Simulation summary

Within PBEsol on r2SCAN geometries, an extra Cu atom in amorphous sp²-bonded BN (mean over cells' lowest sites) (remark: not checked against measurements; the glass is a bond-switching model; the guest binds to a flaw of the glass in some cells; a charge between them is left out, as it didn't stay on the guest) is found to have an ε(−1/+1) − E$_v$ of 1.36 eV. gaseous RuOF4 (name: tetrafluorooxoruthenium) was studied in ωB97M-V//ωB97X-D3(BJ) (remark: a ground state's spin is unsure), where its negative-ion energy change on relaxing from the neutral's geometry equals -0.97 eV. Within r2SCAN, H trapped at a vacancy of Si in RuSi (Pm-3m) (H next to 2 Ru and 2 Si) (remark: not checked against measurements) is found to have an E$_b$ of interstitial H to the vacancy (no ZPE, E$_b$ > 0 for attraction) of 1.23 eV and a ZPE-corrected binding energy of interstitial hydrogen to the vacancy (positive for attraction) of 1.28 eV. Sr$_{\mathrm{Si}}$ in β-Si$_3$N$_4$ was studied in HSE06 (remark: this charge state isn't settled), where its minimum Sr–N interatomic distance in charge state -2 equals 2.34 Å and its Sr off-site displacement, q = -2 equals 2.24 Å. Within optB88-vdW//r2SCAN+rVV10, the reaction Ru(tmm)(CO)3 → Ru(tmm)(CO)2* + CO (Ru(tmm)(CO)3 = tricarbonyl(trimethylenemethane)ruthenium) at a full inhibitor layer of tris(dimethylamino)(methyl)silane (bound by SiMe(NMe2)3 + H* → SiC5H15N2* + C2H7N; 1.4 per nm²), less one molecule per cell, on amorphous SiO$_2$ surface bearing 4.1 OH groups per nm² (in-plane cell area 1.45 nm²) (remark: not checked against measurements; one patch of a glass that a learned potential made; the slab has a lower form) is found to have a reaction energy to the adsorbed products, relative to the separated reactants of 0.65 eV and an E(separated products) − E(separated reactants) of 0.81 eV. The reaction P-O + H2O → P-OH + H-O of one molecule with one P-O bond in P2O5-SiO2 glass with an atomic ratio Si:P of 8:1 (model composition Si$_{32}$P$_4$O$_{74}$) (one representative site, d(P–O) = 1.59 Å, ∠P–O–P = 133°, attacked P bound to 4 O, leaving O to 2 P) was studied in PBE0-D3(BJ) on r2SCAN+rVV10 geometries (remark: barely checked against measurements; the glass is a bond-switching model; probably about 0.2 eV too low, to judge by coupled cluster on molecules; the highest of 2 saddles; the H passes by way of another atom; a higher saddle may lie on the way), where its energy of the transition state with respect to the separated reactants (free molecule and glass) equals 1.64 eV and its E$_a$ (from the molecule's lowest state next to the bond) equals 2.11 eV. Within r2SCAN+rVV10, the reaction Si-C + H2 → Si-H + H-C of one molecule with one Si-C bond in amorphous SiOCN with 11% H (modelled as Si40O40N18C10H14) (at one 1.99 Å bond picked for a low transition state, with the attacked Si bonded to 2 O, 1 N and 1 C, and the leaving C to 4 Si at angles of 101°, 109° and 119° to the bond, with the molecule beside it, before it reacts) (remark: the glass is a bond-switching model) is found to have a Si(attacked)–C(leaving) distance of 1.99 Å, a separation between the Si under attack and the incoming molecule's attacking H of 4.61 Å, a d(H_attacking–H_transferred) of 0.75 Å and a distance of the transferred hydrogen atom from the leaving carbon atom of 6.41 Å. An O atom (neighbours Zn at 1.96 Å (which has 4 O), Zn at 1.98 Å (4 O), In at 2.16 Å (5 O), In at 2.28 Å (6 O)) in In-Ga-Zn oxide (amorphous, 5:1:3 metal atomic ratio) (sample 3, generated by quenching, no defect introduced) was studied in HSE06 ΔSCF on r2SCAN geometries (remark: not checked against measurements; a learned potential made the glass), where its O 1s XPS binding energy shift vs. the mean over O atoms in the defect-free film equals 0.27 eV.